| Crystal | System | Method | Remark | Result |
|---|---|---|---|---|
| alpha-quartz SiO2 | N_O–H_i, charge +1, spin 1/2, about C1 symmetry, nucleus: O with 2 Si at 1.59 to 1.63 Å, 2.62 Å from the atom with the most spin | r2SCAN on HSE06 geometries | in a test radical the isotropic part was over 25% off the all-electron value | ¹⁷O isotropic hyperfine coupling constant -7.58 MHz; ¹⁷O axial hyperfine parameter b with A∥ = a + 2b -5.40 MHz |
| baddeleyite-type HfO2 | N_O–H_i, charge +1, spin 1/2, on the O site with 3 Hf at a mean 2.08 Å, about C1 symmetry, nucleus: O with 4 Hf at 2.15 to 2.29 Å, 2.57 Å from the atom with the most spin | HSE | this charge is never the stable one | ¹⁷O isotropic hyperfine coupling constant -8.36 MHz; ¹⁷O axial hyperfine parameter b with A∥ = a + 2b -6.39 MHz; ¹⁷O C_Q -0.45 MHz; η_EFG 0.69; net unpaired spin inside the atomic Voronoi polyhedron 0.035 electrons; net s-electron spin within the atom's projector augmented-wave sphere 0.001 electrons |